DFT results

DFT-PBEsol gives NaH3ZnO3 (space group P42bc, tetragonal) a volume per atom of 9.4 A^3/atom.

DFT-HSE06 predicts that Ba2Pd6GeAs (space group R-3m, rhombohedral) (remark: doubtful: it includes the strain energy of another functional's geometry) has an enthalpy of formation of -0.84 eV per atom.

DFT-HSE06 predicts that the (110) surface of ScNi2Ga (space group Fm-3m) (8.4 Å film) (remark: doubtful: it includes the strain energy of another functional's geometry) has a γ_surf of 1.42 J/m^2.

DFT-HSE06 gives Hg substituting for Al (site 3 of 3) in RuAl6 (space group Cmcm) (1 in 24) (remark: doubtful: it includes the strain energy of another functional's geometry) a substitutional energy of 0.87 eV.

DFT-HSE06 predicts that La6CuAuAl6Si4 (space group P-62m, hexagonal) (remark: doubtful: it includes the strain energy of another functional's geometry) has an enthalpy of formation of -0.67 eV per atom.

DFT-PBEsol gives a Se-for-P substitution (Se_P) in CrNi5P (space group P4/mmm, tetragonal) (sublattice concentration 1/4) a near-Fermi-level density of states (DOS, window half-width ≈ 0.4 eV) of 0.891 states/eV per atom, a spin polarization near the Fermi level of 57.26 %, a net spin magnetisation per cell of 12.49 μ_B and a maximum spin magnetic moment on a single atom of 2.305 μ_B.

DFT-HSE06 gives a BaTeS3(001) slab (space group Pnma, orthorhombic) (film thickness 22.0 Å) a γ_surf of 0.24 J/m^2.

LDA (VWN) gives Ca3Ir4Sn4 (space group I-43m) a near-Fermi-level density of states (DOS, window half-width ≈ 0.4 eV) of 0.472 states/eV per atom.

DFT-r2SCAN predicts that the (0001) surface of MoRu2 (space group P63/mmc) (19.6 Å film) has a near-Fermi-level density of states (DOS, window half-width ≈ 0.2 eV) of 0.998 states/eV per atom.

DFT-r2SCAN gives a neutral Pt vacancy (site 2 of 4) in Ca2Pt7CuP3 (space group I-4m2) (26-atom cell) a mean outward relaxation of the nearest neighbours around the defect of 0.020 Å and a maximum host-atom displacement Δr_max of 0.037 Å.

DFT (LDA) predicts that a neutral As-on-Cu antisite (As_Cu) (site 1 of 3) in Ca2Cu4GeAs3 (space group P-4m2, tetragonal) (cell size N_atoms = 30) has a near-Fermi-level density of states (DOS, window half-width ≈ 0.4 eV) of 0.238 states/eV per atom.

DFT-PBEsol gives Co2P (space group Cm) a net spin magnetisation per cell of 9.295 μ_B and a maximum spin magnetic moment on a single atom of 0.919 μ_B.